Ba2Y2LiAg3 intermetallic (I4mm) | HSE06 (remark: without LO-TO splitting) | highest optical phonon frequency at Γ 288 cm-1